DFT results

Compound & Symmetry & System & Functional & Remark & Result \\
\hline
reaction Mo(PhEt)2* → Mo(cyclo[C(CHCH3)CHCHCHCHCH])(PhEt)* + H* on Mo(110) precovered with 9.1 O per nm² & - & 1.75 nm² cell, PhEt: ethylbenzene & harmonic transition-state theory on RPBE//rev-vdW-DF2 & any barrier to entering the layer is left out & log10 of the reactive sticking probability at 300 °C, assuming no blocking by the layer -20.8 \\
Si2N2O & Cmc21 & Cu on Si's site, charge -1, spin 1, about C1 symmetry, nucleus: Si with 1 O at 1.64 Å and 3 N at 1.69 to 1.74 Å, 3.08 Å from the atom with the most spin & DD-PBE0 on HSE06 geometries & the isotropic part lacks core polarization & ²⁹Si isotropic hyperfine coupling constant -2.63 MHz; axial spin-dipolar term b of the ²⁹Si A-tensor (A∥ = a$_{iso}$ + 2b) -0.94 MHz \\
adsorbed Ta(HCl)(NH)Cl species on the N-terminated (10$\bar{1}$1) facet of ε-phase TaN & - & - & rev-vdW-DF2 & this method missed its lab check; some starts fell apart, so it may be short-lived & reaction energy to form it from solid tantalum and gaseous HCl, NH$_3$ and H$_2$ -3.61 eV \\
a Ge dangling bond (backed by three Ge) near the interface of HfO2 on Ge(001) & - & 0.6 Å into the Ge from interface 2, the lower (001) face of Ge against HfO2, Fermi level at the VBM of Ge, against H2 molecules & r2SCAN & one site in one model; not checked against measurements & E$_f$ from the H-passivated site, q = +1 1.30 eV; E$_f$ from the H-passivated site, q = 0 0.80 eV; E$_f$ from the H-passivated site, q = -1 0.56 eV \\
L12 Rh$_3$Nb & - & - & TASK & not checked against measurements & A$_{FS}$ (sum of spin-up and spin-down) 33.9 Å⁻²; ⟨v$_F$⟩ 6.58 ×10⁵ m/s; density of states at the Fermi level 0.514 states/(eV atom) \\
melt-quenched amorphous InGaZnO$_4$ (quench rate 270 K/ps) & - & Ga atom (bonded to 5 O; to 4 O without the defect; 3.29 Å from the defect) at an O vacancy (charge +2; the missing O was bonded to 2 In, 1 Ga and 1 Zn; nearest metals In at 2.3 Å, Zn at 2.5 Å, In at 3.0 Å, Ga at 3.3 Å and Ga at 3.4 Å) & r2SCAN & not checked against measurements; a learned potential made the glass; includes a lasting rearrangement of the glass; without the cell's charged background, about 0.2 eV higher per unit of positive charge; with the core hole its sign may differ & initial-state gallium 1s core-electron binding energy minus its mean value in the film without defects 0.19 eV; initial-state Ga 1s core-level binding energy shift relative to the same atom in the defect-free structure -0.04 eV \\
bare (111) face of copper & - & reaction [C2H5O]* + Hf(NMe2)4 → NMe2* + [C2H5O]Hf(NMe2)3 (Hf(NMe2)4 = tetrakis(dimethylamido)hafnium) at a full inhibitor layer of ethanol (bound by EtOH → C2H5O* + ½ H2; 4.7 per nm²), less one molecule per cell,, in-plane cell area 1.48 nm² & optB88-vdW//r2SCAN+rVV10 & not checked against measurements; from a constrained structure, not a true saddle; the top may be a constrained point on the way into the layer & ΔE$_{TS}$ (vs. separated reactants) -0.47 eV; activation barrier relative to the adsorbed state 0.53 eV \\
gaseous CoBr(CO) & - & name: bromo(carbonyl)cobalt & ωB97M-V without VV10//ωB97X-D3(BJ) & - & molecular dipole moment 4.10 D \\
α-cristobalite SiO$_2$(101) with a single-silanol density of 4.9 nm⁻² & - & cell's unreacted O-H bonds (5, held in place) around the step O-H* + Si(nPr)Cl3 → O-SiCl3* + C3H8, 1.6 nm² per periodic cell & PBEsol Born charges & not checked against measurements; rough, from few k-points & total IR intensity of their stretching modes before the reaction step (electric field normal to the surface) 34 km/mol \\
bare (110) face of tungsten & - & reaction phenol → C6H5O* + H* (by C-H scission), 10 Pa gas pressure, 1.13 nm² cell & transition-state theory on optB88-vdW//r2SCAN+rVV10 & r2SCAN+rVV10 missed its lab check on sticking probabilities; assumes that the H is carried off; with estimated vibrations & log10(r$_{net}$ / s⁻¹) per site at 150 °C, competing reactions neglected 3.6; log10(r$_{net}$ / s⁻¹) per site at 250 °C, competing reactions neglected 4.3; log10(r$_{net}$ / s⁻¹) per site at 350 °C, competing reactions neglected 4.3; log10(r$_{net}$ / s⁻¹) per site at 450 °C, competing reactions neglected 4.3 \\
4H-SiC & - & silver atom occupying a carbon lattice site (AgC), 4H phase, 1×10²⁰ cm⁻³ defects on C h sites, charge state +3, without free-carrier scattering, orientationally averaged & PBEsol (partly with r2SCAN force constants) + T-matrix and Boltzmann transport & the same calculation in r2SCAN missed its lab check on dopants that give free carriers; the defect's scattering is probably a little low; from a small supercell, whose images affect the defect strongly & lattice contribution to thermal conductivity at 300 K including boundary scattering with L$_b$ = 20 nm 23.8 W/mK; lattice contribution to thermal conductivity at 300 K including boundary scattering with L$_b$ = 100 nm 51.4 W/mK; lattice contribution to thermal conductivity at 300 K including boundary scattering with L$_b$ = 1000 nm 93.1 W/mK \\
gaseous SbOCl⁻ & - & doublet, anion of: chlorooxoantimony & ωB97X-D3(BJ) & - & Sb–O interatomic distance 1.837 angstrom; Sb–Cl interatomic distance 2.502 angstrom; Cl–Sb–O angle 104 deg \\
formation of Mo(NH$_2$)F$_3$* and H* from Mo(NH$_3$)F$_3$* on the Mo/N-terminated β-Mo$_2$N(001) slab & - & - & optB88-vdW//rev-vdW-DF2 & the same calculation in rev-vdW-DF2 missed its lab check & energy barrier for the surface reaction from the adsorbed initial state 0.70 eV \\
the aqueous cleavage of the Si-O bond of Si(OH)2-O in the ring Si(OH)2O(SiH2O)3 (a cluster model of SiO2) by water (helped by H3PO4) & - & 3 further explicit waters, etchant at 1 mol/L, an alternative to the lowest path found, associative path & PBE0-D3(BJ)/SMD//B3LYP-D4 & this method missed its lab check & free energy of activation ΔG$_{act}$ (25 °C, max. rise from reactants or any prior minimum) 86.7 kJ/mol \\
hydroxylated α-Al$_2$O$_3$(0001) (15.3 bridging OH/nm²) & - & C atom (in C5HF6O2, which has no bond to the surface; bonded to H and 2 C) of reacted hexafluoroacetylacetone (enol) (split into C5HF6O2 (with no bond to the surface) and H (on O)), coverage = 0.73/nm2 & r2SCAN ΔSCF on r2SCAN+rVV10 geometries & its lab check passed, but had no case like this; other products may be lower & C 1s core-electron binding energy (CEBE) from the adsorbate-free substrate's vacuum level on a scale anchored to one measured line 288.96 eV \\
one oxygen atom incorporated in MnP-type RhSi at the silicon lattice site 2.6 Å below the (011) surface terminated by silicon & - & shortest axis b, longest axis c, oxygen relaxes out of the lattice site & BEEF-vdW on rescaled rev-vdW-DF2 geometries & the same calculation in rev-vdW-DF2 missed its lab check on pure metals & energy to replace one silicon atom with oxygen, using gaseous H$_2$O minus H$_2$ as the source and solid silicon as the sink 3.96 eV; ΔE$_{seg}$ (this site minus the equivalent site at 4.2 Å depth) 0.24 eV \\
[MoO$_2$F$_3$(H$_2$O)]- (solvent: water) & - & S = 0 state in a distorted octahedral environment & B3LYP-D4/C-PCM with no outer waters & - & highest vibrational wavenumber in the harmonic approximation 3834 1/cm \\
the gas-phase dissociative electron attachment e⁻ + SbH2(OEt) → SbH(OEt) + H⁻ & - & - & ωB97M-V//ωB97X-D3(BJ) & not checked against measurements & thermodynamic energy threshold E$_{thr}$ at 0 K 1.97 eV \\
full-Heusler Ni2HfSn & Fm-3m & r2SCAN structure & HSE06 + Boltzmann transport with a constant relaxation time & the same calculation in r2SCAN missed its lab check on Hall coefficients for a constant mean free path & ordinary R$_H$ at 295 K (low-field limit, negative if electron-like) 2.56 ×10⁻¹⁰ m³/C \\
Cl-terminated Si(110) & - & band of the Si-Cl stretch of Cl bonded to Si (one mode per cell) at the reacting site before the step H(g) + Cl* → HCl(g) (at a surface Si atom), 1.3 nm² per periodic cell & rev-vdW-DF2 & - & mean bond distance of the stretching bonds 2.062 angstrom \\
otherwise H-covered Ge(001)-2×1, strained by +1.5% in its plane & - & reaction Cl* + H* → HCl(g) (recombinative desorption) with one atom from each of two neighbouring top atoms that aren't dimerised (GeH-Cl and GeH-H), 2.64 nm² cell & HSE06-D3(BJ)//r2SCAN+rVV10 with a ωB97M-V cluster correction & r2SCAN+rVV10 missed its lab check on barriers; a lower path may exist & activation barrier 2.28 eV; reverse barrier height with respect to the products in their adsorbed state 1.81 eV \\
Si$_3$N$_4$/Al$_{0.25}$Ga$_{0.75}$N stack with interfaces on the polar Al$_{0.25}$Ga$_{0.75}$N faces & - & Si atom (bonded to 4 N at 1.65 to 1.77 Å; 3.1 Å from the defect's centre; 2.8 Å into the amorphous Si3N4 from the interface at the metal face (0001) of Al0.25Ga0.75N) at interstitial H (charge +1; 1.5 Å into the amorphous Si3N4 from the interface at the metal face (0001) of Al0.25Ga0.75N) in a stack & r2SCAN ΔSCF on HSE06 geometries & atoms' shifts narrowly missed their lab check; one small model of the interface; the frozen core made Si's shifts 12% too large in test molecules & ΔE$_B$(Si 2p) relative to the same atom in the defect-free system 0.35 eV \\
m-HfO$_2$ & - & yttrium atom occupying a hafnium lattice site (YHf), charge +1, spin 1, about C1 symmetry, nucleus: O with 3 Hf at 2.09 to 2.25 Å and 1 O at 2.38 Å, 3.87 Å from the atom with the most spin & HSE06 & a lower, rearranged state exists & ¹⁷O isotropic hyperfine coupling constant -24.8 MHz; oxygen-17 anisotropic hyperfine constant b, defined by A∥ = a + 2b -36.4 MHz; C$_Q$(¹⁷O) -7.75 MHz; η$_{EFG}$ 0.23; N↑ − N↓ in the atom's Voronoi cell 0.458 electrons; PAW-sphere s spin population of the atom 0.009 electrons \\
amorphous InZnO_x (In/Zn = 1/3) & - & Zn atom (bonded to 4 O; 2.76 Å from the defect) at an O vacancy (charge +2; the missing O was bonded to 2 In and 1 Zn; nearest metals In at 2.3 Å, Zn at 2.3 Å, In at 2.7 Å, Zn at 2.8 Å and Zn at 2.9 Å) & LAK on r2SCAN geometries & such values missed their lab check; a learned potential made the glass & ⁶⁷Zn quadrupole coupling C_Q (eQV_zz/h) 18.2 MHz \\